Computed values

When Au4Li2Pd [Immm] is calculated with DFT-PBEsol, the volume is 15.5 Å³ per atom.